Calculated properties

Compound, Symmetry, System, Theory, Remark, Result
hafnium(IV) silicate, "I41/amd, no. 141", "defect pair of N at the O position and a missing O atom, charge 0, spin 1/2, about Cs symmetry, nucleus: Hf with 1 N at 2.11 Å and 7 O at 2.12 to 2.33 Å, 3.54 Å from the atom with the most spin", HSE06, this charge is never the stable one; the isotropic part lacks core polarization, principal ¹⁷⁷Hf hyperfine value (smallest in size) 60.5 MHz; principal ¹⁷⁷Hf hyperfine value (middle in size) 60.7 MHz; principal ¹⁷⁷Hf hyperfine value (largest in size) 71.8 MHz
a-Ga2O3, -, "O atom (bonded to 3 Ga; 3.81 Å from the defect) (the higher in coupling of 2 such) at interstitial H (charge +1; as a hydroxyl; nearest metals Ga at 2.3 Å, Ga at 2.4 Å, Ga at 2.5 Å, Ga at 2.7 Å and Ga at 3.1 Å)", LAK on r2SCAN geometries, such values missed their lab check; a learned potential made the glass, quadrupole coupling C_Q of ¹⁷O 5.36 MHz
isolated neutral Ti–Mn diatomic system, -, "lowest-lying state found, classical elastic scattering, repulsive part of the interaction, Mn initially at rest, vs. Ti lab kinetic energy", scalar-relativistic r2SCAN, not checked against measurements, nuclear stopping cross section (at 187 eV) 259 eV Å²; nuclear stopping cross section (at 561 eV) 493 eV Å²; nuclear stopping cross section (at 1871 eV) 917 eV Å²; nuclear stopping cross section (at 5614 eV) 1360 eV Å²
"aqueous conversion of [Ce(C2O4)(OH)(H2O)4] (distorted capped trigonal prismatic, doublet, ligand bound by 2 carboxyl O) to [Ce(C2O4)(OH)(H2O)3] (octahedral, doublet, ligand bound by 2 carboxyl O)", -, "balanced by liquid water; ligand, in any protonation state: oxalate", ωB97M-V/SMD//B3LYP-D4 with no outer waters, not checked against measurements; a structure keeps a stray imaginary mode, standard Gibbs energy change at 25 °C 11.1 kJ/mol
perovskite-phase SrTiO3 with Hf occupying 1 of the Ti sites in 4 formula units, -, "monodomain (110) film commensurately strained to SrRuO3, P1 phase, a ≤ b in pseudocubic notation, fixed-strain conditions at 0 K", r2SCAN+rVV10 with PBEsol's Born charges and ε∞, "this method missed its lab check; a very soft mode makes the permittivity uncertain normal to the film; for one orientation of the dopants; the cell is polar, so this may be a frozen ferroelectric's response; omits the quantum motion that keeps real SrTiO3 non-polar", lowest principal static permittivity 85.6; middle principal static permittivity 96.3; highest principal static permittivity 168
N on O's site in a stack of monoclinic HfO2(001) between TiN(111) electrodes, -, "mixed Hf/Ti site (2 Hf, 1 Ti), 1.1 Å from the electrode's outermost plane at interface 1, 6.3×10¹³ cm⁻²", LAK, one site in one model; the defect moves or rebonds away from this site; not checked against measurements, formation energy at the electrode's Fermi level (against N2 molecules and O2 molecules) 2.93 eV
Nb5B6, "Cmmm, no. 65", "r²SCAN meta-GGA geometry, axes labelled b, c, a from longest to shortest", LAK + Boltzmann transport with a constant mean free path, the same calculation in r2SCAN missed its lab check, ordinary weak-field Hall coefficient at 295 K (negative if electron-like) (field along a) -5.12 ×10⁻¹⁰ m³/C; ordinary weak-field Hall coefficient at 295 K (negative if electron-like) (field along b) -2.60 ×10⁻¹⁰ m³/C; ordinary weak-field Hall coefficient at 295 K (negative if electron-like) (field along c) -0.871 ×10⁻¹⁰ m³/C; ordinary weak-field Hall coefficient at 295 K (negative if electron-like) (averaged over directions) -2.86 ×10⁻¹⁰ m³/C
B1 MgO with 8 substitutional Be on the Mg sublattice per 16-formula-unit supercell, -, "most favorable arrangement found, P1 symmetry, no external stress", PBEsol, not checked against measurements; the rock-salt cell is probably only metastable; the rock-salt cell is far from its ideal form, "lowest zone-center optical phonon (32-atom cell, no LO-TO splitting) 116 cm-1; highest zone-center optical phonon (32-atom cell, no LO-TO splitting) 1147 cm-1"
Y-doped wurtzite GaN with Y on 33.3% of cation sites, -, "stress-free, Ga32Y16N48 SQS supercell, one configuration, monodomain", LDA, not checked against measurements, "piezoelectric constant e33 1.99 C/m²; piezoelectric constant e31 -0.73 C/m²; piezoelectric constant e15 -0.39 C/m²; piezoelectric constant e31,f of a clamped film -1.86 C/m²"
"one Co atom on free-standing monolayer 1T-HfSe2 with two Se vacancies, one in each face and as close as they can be", -, at the transition state for passing through, r2SCAN+rVV10, -, distance from the sheet's mid-plane 0.44 Å; Bader charge of Co -0.60 e; Hirshfeld moment of Co 1.35 μB; net spin moment 1 μB; shortest Co-Hf distance 2.38 Å; shortest Co-Se distance 2.63 Å
the gas-phase dissociative electron attachment e⁻ + CF3CHFCHF2 → CF3CHFCHF⁻ (rearranged) + F, -, "parent molecule: 1,1,1,2,3,3-hexafluoropropane", r2SCAN-D4//ωB97X-D3(BJ), not checked against measurements, thermochemical threshold energy at 0 K 2.26 eV
benzene adsorbed on bare Co(0001), -, "coverage 1.19 per nm², intact", r2SCAN+rVV10, -, deformation energy of the surface 0.19 eV; deformation energy of the adsorbate 1.01 eV; interaction energy of the deformed adsorbate and surface -2.99 eV; nonlocal dispersion term of the adsorption energy -0.68 eV
supported Pt_5 cluster on a single layer of WS2, -, "lowest-energy structure found, unreacted with the surface", PBEsol, the same calculation in r2SCAN+rVV10 missed its lab check; the program warned about an electronic state, binding energy per atom against free atoms (positive if bound) 4.30 eV
single hydrogen adatom on the clean (001) face of tetragonal W2N isostructural with β-Mo2N, -, -, r2SCAN+rVV10, "this method missed its lab check on barriers; the slab's magnetism may be an artefact; the surface is metastable, as it has a lower form", hopping diffusion barrier in the easiest direction 0.367 eV
gas-phase dissociative electron attachment e⁻ + AlMe2(tBu) → AlMe2 + tBu⁻, -, -, ωB97M-V//ωB97X-D3(BJ), not checked against measurements, thermochemical threshold energy at 0 K 3.18 eV
beta-trisilicon tetranitride, -, "Y at the Si position, most stable geometry for each charge state", HSE06, the supercell may bias an open shell's anisotropy; not checked against measurements, transition level above the valence band top at a hydrostatic volume change of -1.5% (0/-1) 0.649 eV; transition level above the valence band top at a hydrostatic volume change of +1.5% (0/-1) 0.644 eV; transition level above the valence band top at +2% biaxial strain in the (001) plane (0/-1) 0.766 eV; transition level above the valence band top at -1% strain under uniaxial stress along [100] in the most favourable orientation (0/-1) 0.640 eV; transition level above the valence band top at +1% strain under uniaxial stress along [100] in the most favourable orientation (0/-1) 0.678 eV
gas-phase reaction SnCl3(OiPr) → SnCl3(OH) + propene, -, -, PBE0-D3(BJ), -, magnitude of the transition state's imaginary frequency 1342 cm-1; C-H distance in the transition state (breaking bond) 1.272 Å; O-C distance in the transition state (breaking bond) 2.104 Å; O-H distance in the transition state (forming bond) 1.379 Å
dissociation of SiClI* into SiI* and Cl* on Si-terminated hexagonal MoSi2(10-11), -, -, rev-vdW-DF2, -, Cl-Si distance in the transition state (breaking bond) 2.37 Å; magnitude of the transition state's imaginary frequency (rigid slab) 31 cm-1; net Bader charge on the adsorbate in the transition state -0.44 e; zero-point correction to the forward barrier -0.01 eV
HfO2/SiO2/Si(110), -, "Si dangling bond (backed by three Si, a centre of the Pb family) near the interface, 0.9 Å from the bottom SiO2/Si(110) interface (interface 4), on the Si side", HSE06, one site in one model, "net spin moment (charge state 0) 1 μB; length of the Si atom's shortest bond, to Si (charge state 0) 2.292 Å; intrinsic atomic orbital (IAO) charge of the Si atom (charge state 0) -0.10 e; largest Hirshfeld spin of one atom, on Si (charge state 0) 0.55 μB"
bare TiN(100), -, "reaction CF3C2H4SH → C3H4F3S* + H* (by S-H scission, with the H going to the surface's N), 1.16 nm² cell", optB88-vdW//r2SCAN+rVV10, r2SCAN+rVV10 missed its lab check on barriers, activation barrier (from the adsorbed state) 0.23 eV; transition-state energy (relative to the separated reactants) -0.73 eV
amorphous In-Ga-O with In:Ga = 2:1, -, "Ga atom (bonded to 4 O; 3.17 Å from the defect) at an O vacancy holding one H (charge -1; as H on metal; the missing O was bonded to 2 In and 1 Ga; nearest metals In at 1.8 Å, In at 2.2 Å, Ga at 2.9 Å, Ga at 3.2 Å and Ga at 3.2 Å)", r2SCAN, "not checked against measurements; a learned potential made the glass; it may ionize in a larger cell; metals trap two of the electrons, and in HSE06 such forms are almost never as stable as charge +1; without the cell's charged background, about 0.2 eV higher per unit of positive charge; with the core hole its sign may differ", initial-state Ga 1s binding-energy shift (relative to its element's mean in the defect-free film) 0.12 eV; initial-state Ga 1s binding-energy shift (relative to the same atom without the defect) 0.12 eV
pristine Ru(0001) compared to a-Al2O3 with a surface OH density of 7.2 per nm², -, "initial uptake of tricarbonyl(2,3-dimethylbutadiene)ruthenium with no inhibitor, gas-phase precursor at a pressure of 10 Pa", transition-state theory on r2SCAN+rVV10 (no better than guessing on published processes), "this method missed its lab check on sticking probabilities; first steps on ideal surfaces, not a film's selectivity; one patch of a glass that a learned potential made; the limits are for a further step that takes 1 s or no time; the slab has a lower form; this approach missed its lab check on selectivity; uptake on Ru(0001) may be too high", lower limit of log10 of the uptake rate on Ru(0001) over that on Al2O3 (150 °C) 9.6; lower limit of log10 of the uptake rate on Ru(0001) over that on Al2O3 (250 °C) 8.8; lower limit of log10 of the uptake rate on Ru(0001) over that on Al2O3 (350 °C) 8.3; upper limit of log10 of the uptake rate on Ru(0001) over that on Al2O3 (150 °C) 13.4; upper limit of log10 of the uptake rate on Ru(0001) over that on Al2O3 (250 °C) 11.9; upper limit of log10 of the uptake rate on Ru(0001) over that on Al2O3 (350 °C) 10.9
perovskite compound CaHfO3, -, "epitaxial (001) film, +1% in-plane biaxial strain, P21/m symmetry, axes a_pc ≤ b_pc", PBEsol on r2SCAN+rVV10 geometries, not checked against measurements, mean Born effective charge of Ca along a 2.46 e; mean Born effective charge of Ca along b 2.37 e; mean Born effective charge of Ca along c 2.45 e; mean Born effective charge of Hf along a 5.61 e; mean Born effective charge of Hf along b 5.54 e; mean Born effective charge of Hf along c 5.66 e
Mn at the symmetric Σ7 (21-30)[0001] tilt GB in hexagonal close-packed Ru, -, 1.64 at/nm² of solute, PBEsol, the same calculation in r2SCAN missed its lab check, segregation energy from its most stable site in bulk Ru (negative if bound) (most stable site) -0.16 eV
amorphous 2:1:2 indium-gallium-zinc oxide, -, "O atom (bonded to 2 In and 2 Zn; 3.61 Å from the defect) at an O vacancy (charge 0; the missing O was bonded to 3 In; nearest metals In at 1.8 Å, In at 1.9 Å, In at 2.5 Å, In at 3.2 Å and Zn at 3.5 Å)", LAK on r2SCAN geometries, such values missed their lab check; a learned potential made the glass, quadrupole coupling C_Q of ¹⁷O 2.69 MHz
hydroxylated m-ZrO2(-111) at a bridging OH coverage of 4.5 nm⁻², -, "C atom (bonded to H and 2 O, and to O of the surface) of intact adsorbed HCOOH, θ = 0.75 nm⁻²", r2SCAN on r2SCAN+rVV10 geometries, "at best metastable, as a reacted form is lower; a bond of the surface opens", "Bader charge of C (ground state) 1.62 e; Bader charge of C (with the core hole, counting its charge) 0.44 e; adsorbate's gain of Bader electrons with the core hole (which overstates the charge transfer) 0.67"
HfAl3, "I4/mmm, no. 139", "native Al interstitial, TiAl3 prototype, Pearson symbol tI8", RPBE, the same calculation in r2SCAN missed its lab check on diffusion in compounds, "migration barrier (in the basal plane) 1.04 eV; activation energy of diffusion, formation plus migration (in the basal plane, stoichiometric crystal at 300 °C) 2.02 eV; migration barrier (along c) 1.27 eV; activation energy of diffusion, formation plus migration (along c, stoichiometric crystal at 300 °C) 2.25 eV"
gas-phase reaction CH3C(CH2)NCH2 → CH2CNCH2 + CH3, -, -, RPBE//PBE0-D3(BJ), not checked against measurements, reaction enthalpy at 298 K 307.3 kJ/mol
amorphous In-Ga-Zn oxide (In:Ga:Zn = 5:1:6), -, "In atom (bonded to 5 O; 3.94 Å from the defect) at interstitial H (charge -1; as H on metal; nearest metals Zn at 1.7 Å, In at 2.0 Å, In at 2.8 Å, In at 3.0 Å and Zn at 3.1 Å)", r2SCAN, "such values missed their lab check, which had only other elements; a learned potential made the glass; usually not the lowest form at this charge", quadrupole coupling C_Q of ¹¹⁵In -150 MHz; field-gradient asymmetry η 0.83
H-covered InP(001)-2×2, -, "reaction Ga(CH3)3(g) + H* → Ga(CH3)2* + CH4(g) (exchange with a surface group; the molecule's C atom bonds to the surface group's H atom, and the rest of the molecule stays on the surface) at a surface P atom, one H on each dimer, 1.39 nm² cell", r2SCAN+rVV10, not checked against measurements, "adsorption energy before reaction (negative if bound) -0.96 eV; reaction energy (from the separated reactants to the separated products) -1.07 eV; reaction energy (from the separated reactants to the adsorbed products, before desorption) -1.27 eV; desorption energy of the gaseous product 0.20 eV"
Si-doped rutile TiO2 (1 Si replacing Ti in 8 formula units), -, "(001) layer, 0% equibiaxial strain, C2/m monodomain, rutile aristotype axes a ≤ b, constant-strain conditions at 0 K", LDA, the same calculation in r2SCAN+rVV10 missed its lab check; undoped rutile TiO2 comes out much too soft, permittivity between fields of ±1 MV/cm (normal to the film) 118; polarization induced by 1 MV/cm (normal to the film) 10.37 μC/cm²; energy density stored at 1 MV/cm (normal to the film) 5.08 J/cm³
gas-phase dissociative electron attachment e⁻ + AlCl2(NEtMe) → AlCl(NEtMe)⁻ + Cl, -, -, PBE0-D3(BJ)//ωB97X-D3(BJ), not checked against measurements, thermochemical threshold energy at 0 K 3.31 eV